According to transition-state theory on r2SCAN+rVV10 (no better than guessing on published processes), the initial uptake of bis(acetylacetonato)dioxomolybdenum with no inhibitor on adsorbate-free W(110) against non-crystalline Si3N4 with 4.3 NH2 and 4.3 NH per square nanometre (partial pressure of the precursor: 10 Pa) (remark: this method missed its lab check on sticking probabilities; first steps on ideal surfaces, not a film's selectivity; one patch of a glass that a learned potential made; the slab has a lower form; this approach missed its lab check on selectivity; uptake on Si3N4 may be too low; uptake on W(110) may be too high) has a log10[uptake rate on W(110) / uptake rate on Si3N4] at 150 °C of 1.2, a log10[uptake rate on W(110) / uptake rate on Si3N4] at 250 °C of 2.2 and a log10[uptake rate on W(110) / uptake rate on Si3N4] at 350 °C of 3.0.